LiMn3Fe2S6 in C2, monoclinic, transition: Curie | r2SCAN linear response, mean field | TC^MFA (linear response): 742 K
TiVF6 in P312, trigonal, transition: Curie | r2SCAN linear response, mean field | TC^MFA (linear response): 111 K
K2Ra2V3F12 in P3m1, trigonal, transition: Curie | r2SCAN linear response, mean field | TC^MFA (linear response): 826 K
HfMnSb2 in P-3m1, trigonal, transition: Curie | PBE linear response, mean field | TC^MFA (linear response): 385 K
AgBiCr2O6 in R3, rhombohedral, transition: Curie | r2SCAN linear response, mean field | TC^MFA (linear response): 436 K
Mn2BiSb in P-6m2, hexagonal, transition: Curie | PBE linear response, mean field | TC^MFA (linear response): 733 K
Lu6VSb2 in P-62m, transition: Curie | r2SCAN linear response, mean field | TC^MFA (linear response): 821 K
cubic double perovskite Sr2CrOsO6, transition: Curie | r2SCAN linear response, mean field | TC^MFA (linear response): 850 K
Fe2IrSi in F-43m, transition: Curie | PBE linear response, mean field | TC^MFA (linear response): 1357 K
Fe3O4 in I41/amd, transition: Curie | PBE+U linear response, mean field | TC^MFA (linear response): 390 K
CdNi2O4 in I41/a, transition: Curie | PBE+U linear response, mean field | TC^MFA (linear response): 97 K
YFe2Co3 in P6/mmm, hexagonal, transition: Curie | LDA linear response, mean field | TC^MFA (linear response): 1600 K
Sr2FeTiO6 in P4/mmm, tetragonal, transition: Curie | PBE+U linear response, mean field | TC^MFA (linear response): 649 K
Fe2Co4AlAs in P4/mmm, transition: Curie | PBE linear response, mean field | TC^MFA (linear response): 1583 K
manganese nickel nitride (Mn3NiN) in P4/mmm, tetragonal, transition: Curie | r2SCAN linear response, mean field | TC^MFA (linear response): 1370 K
MnCo3C in Pm-3m, cubic, transition: Curie | r2SCAN linear response, mean field | TC^MFA (linear response): 1174 K